HSE06+BSE predicts that Sr2GeN2F2 (No. 164) has an exciton binding energy (lowest direct state) of 1.468 eV.